DFT results

## Y3MoO6 [R-3], (0001) surface
DFT (r2SCAN) results
remark: may be polar
γ_surf: 1.4 J/m²

## Cu₂₄SbP₇Se₁₆S₁₆ [Cm]
r2SCANh results
calculated band-gap energy (incl. SOC): 1.23 eV
D_calc: 4.97 g/cm³
formation energy with respect to competing phases: 28 meV/atom

## TbAg₈Al₄ [I4/mmm], neutral Al vacancy defect, μ_Al at the Al-rich limit
DFT (r2SCAN) results
formation energy: 1.4 eV

## HfTa7Nb8C16 [P-1]
DFT (r2SCAN) results
K_0: 319 GPa

## Y₃Ru [Pnma]
DFT (r2SCAN) results
shear modulus: 28 GPa
elastic modulus (E): 74 GPa

## Nb₅S₈ [P6₃/mmc]
DFT (r2SCAN) results
shear modulus: 64 GPa
elastic modulus (E): 156 GPa

## Ag₃InGa₂Se₆ [I-4], Zn interstitial
the study of a defect in DD-RSH-CAM (with r2SCAN+rVV10's lattice and size correction) results
donor ionisation energy E_C − E_D calculated with DD-RSH-CAM: 0.17 eV
DD-RSH-CAM depth of the defect's deepest level from the nearer band edge: 0.17 eV

## NiRh₂ [Immm]
DFT (r2SCAN) results
K_0: 236 GPa

## TbBiO₂Cl₂ [P4mm]
r2SCAN+rVV10 results
remark: 4f moments left out
net magnetic moment μ: 0.0 μB/atom

## Cd₂SnGeN₄ [Pmn2₁]
DFT (r2SCAN) results
ΔE_f: 0.0 eV/atom

## LaY₃In₄(AsO₄)₈ [I-42m]
B3LYP results
calculated band-gap energy (incl. SOC): 4.35 eV
D_calc: 5.17 g/cm³
formation energy with respect to competing phases: 54 meV/atom

## Mn₂Ru₃Ga₄ [P-3m1], (10-13) surface
DFT (r2SCAN) results
E_vac − E_F: 4.6 eV

## ordered TiGe₀.₅Si₁.₅ [Pmmn]
DFT (r2SCAN) results
ρ_0λ: 27.7 10⁻¹⁶ Ω m²
product of bulk resistivity and mean free path along the most favourable axis: 20.5 10⁻¹⁶ Ω m²
product of bulk resistivity and mean free path along the least favourable axis: 53.1 10⁻¹⁶ Ω m²
transport spin polarization (negative if minority spins dominate): 0.00 %

## BaSb₂O(BO₃)₂ [P6₃/m]
r2SCAN+rVV10 results
K_0: 55 GPa

## ZrTi₂Ga₄ [I4/mmm]
DFT (r2SCAN) results
K_0: 124 GPa

## Y₅Nb₂O₁₂ [C2/m]
DFT (r2SCAN) results
net magnetic moment μ: 0.0 μB/atom